First-principles data

[rev-vdW-DF2//r2SCAN+rVV10] a-Al2O3 (7.2 OH/nm²), reaction O-H* + AsH3 → O-AsH2* + H2 (with that O pulled off the surface in the product's settled form, so that the unit has no bond to the surface), 1.11 nm² supercell (remark: r2SCAN+rVV10 missed its lab check on barriers; a lower path may exist; one patch of a glass that a learned potential made; the slab has a lower form): activation barrier from the adsorbed state = 1.82 eV, E_TS relative to the separated reactants = 1.47 eV
[r2SCAN+rVV10] Si0.5Ge0.5(100) carrying OH on the Si and H on the Ge of each dimer, alternately on either side of the row, reaction Ge-H* + Ru(tmm)(CO)3 → Ge-Ru(CO)3(tmm·H)* (Ru(tmm)(CO)3 = tricarbonyl(trimethylenemethane)ruthenium), 1.22 nm² supercell (remark: this method missed its lab check on barriers; one random arrangement of the alloy): activation barrier from the adsorbed state = 1.68 eV, E_TS relative to the separated reactants = 1.05 eV
[r2SCAN+rVV10] bare platinum(111), reaction C4H9S* + H2O → BuSH + OH* at a full inhibitor layer of butanethiol (bound by BuSH → C4H9S* + ½ H2; 5.4 per nm²), 1.67 nm² supercell (remark: this method missed its lab check on layers' densities and losses; the reference surface relaxed to a lower form): activation barrier from the adsorbed state = 1.92 eV, E_TS relative to the separated reactants = 1.63 eV, E(adsorbed products) − E(separated reactants) = 1.55 eV, overall reaction energy, separated reactants to separated products = 2.02 eV, reaction energy for desorption of the gaseous product = 0.47 eV
[RPBE//r2SCAN+rVV10] bare ruthenium(0001), reaction Hf(MeCp)2Me(OMe) → C14H19HfO* + H* (by C-H scission; Hf(MeCp)2Me(OMe) = methoxo(methyl)bis(methylcyclopentadienyl)hafnium), 1.01 nm² supercell (remark: r2SCAN+rVV10 missed its lab check on barriers; crowded by its periodic images; other bonds change too; the adsorbed molecule has a nearly broken bond): activation barrier from the adsorbed state = 0.15 eV
[rev-vdW-DF2//r2SCAN+rVV10] chlorinated monoclinic HfO2(-111) surface with 2.3 terminal and 6.9 bridging Cl atoms per nm², reaction Mo(CO)6 → Mo(CO)5* + CO, 1.31 nm² supercell (remark: r2SCAN+rVV10 missed its lab check on barriers; includes the strain of a crowded layer): activation barrier from the adsorbed state = 1.47 eV, E_TS relative to the separated reactants = 1.08 eV
[r2SCAN+rVV10] pristine (100) surface of TiN, reaction [C6H5O]* + MoCl5 → Cl* + [C6H5O]MoCl4 at a full inhibitor layer of phenol (bound by phenol → C6H5O* + ½ H2; 5.6 per nm²), 1.78 nm² supercell (remark: not checked against measurements; from a constrained structure, not a true saddle; its electronic state is in doubt; the adsorbed precursor is ionized, so this holds only at about one per cell): activation barrier from the adsorbed state = 6.23 eV
[r2SCAN+rVV10] a-SiO2 (4.1 OH/nm²), reaction O-H* + AlHMe2 → O-AlHMe* + CH4 (AlHMe2 = hydridodimethylaluminium), 1.45 nm² supercell (remark: this method missed its lab check on barriers; one patch of a glass that a learned potential made; the slab has a lower form): activation barrier from the adsorbed state = 0.35 eV, E_TS relative to the separated reactants = -1.03 eV
[RPBE//r2SCAN+rVV10] pristine cubic TaN(100), distorted, reaction Mo(cht)(CO)3 → Mo(cht)(CO)2* + CO* (Mo(cht)(CO)3 = tricarbonyl(cycloheptatriene)molybdenum), 1.54 nm² supercell (remark: r2SCAN+rVV10 missed its lab check on barriers; a structure isn't fully relaxed; its electronic state is in doubt; the adsorbed molecule has a nearly broken bond; the ideal slab's distortion is peculiar to this cell): activation barrier from the adsorbed state = 2.15 eV
[r2SCAN+rVV10] a-MoO3 surface (4.1 OH nm⁻²) representing the native oxide of molybdenum, reaction Hf(MeCp)2Me2 → C14H19Hf* + H* (by C-H scission; Hf(MeCp)2Me2 = dimethylbis(methylcyclopentadienyl)hafnium), 1.46 nm² supercell (remark: this method missed its lab check on barriers; a higher saddle may lie on the way; an unconfirmed saddle; one patch of a glass that a learned potential made): activation barrier from the adsorbed state = 1.79 eV, E_TS relative to the separated reactants = 0.80 eV
[RPBE//r2SCAN+rVV10] pristine (100) surface of TiC, reaction Ru(tmm)(CO)3 → Ru(tmm)(CO)2* + CO* (Ru(tmm)(CO)3 = tricarbonyl(trimethylenemethane)ruthenium), 1.21 nm² supercell (remark: r2SCAN+rVV10 missed its lab check on barriers; a lower, reacted state exists): activation barrier from the adsorbed state = 0.89 eV
[ωB97M-V//r2SCAN+rVV10] O-MoO2Br* product of O-H* + MoO2Br2 → O-MoO2Br* + HBr on hydroxylated monoclinic ZrO2(-111) with 4.5 bridging OH/nm², reaction MoO2Br* + H2 → MoHO2* + HBr, 1.33 nm² supercell (remark: not checked against measurements; the adsorbed and transition states count from slightly different forms of the surface; the reference surface relaxed to a lower form): activation barrier from the adsorbed state = 1.85 eV
[optB88-vdW//r2SCAN+rVV10] β-Si3N4(0001) slab carrying 6.0 OH and 6.0 NH surface groups per nm², reaction Mo(PhEt)2 → Mo(PhEt)* + PhEt (Mo(PhEt)2 = bis(ethylbenzene)molybdenum), 1.50 nm² supercell (remark: r2SCAN+rVV10 missed its lab check on barriers; a higher saddle may lie on the way; a lower path may exist; the slab has a lower form): activation barrier from the adsorbed state = 2.21 eV, E_TS relative to the separated reactants = 1.11 eV